Computed values

formula, space group, case, method, remark, ²⁹Si A-tensor principal component of least magnitude [MHz], middle principal silicon-29 HFC value by magnitude [MHz], largest-magnitude principal value of the ²⁹Si hyperfine tensor [MHz]
diamond cubic Si, Fd-3m, "C interstitial defect neighboring a substitutional In atom, charge 0, spin 1/2, about Cs symmetry, nucleus: Si with 1 C at 1.83 Å, 3 Si at 2.33 to 2.48 Å and 1 In at 2.74 Å, 1.83 Å from the atom with the most spin", HSE06 hybrid DFT, "sensitive to the k-mesh; rough, as it's sensitive to the k-mesh; the isotropic part lacks core polarization", 36.4, 39.5, 40.9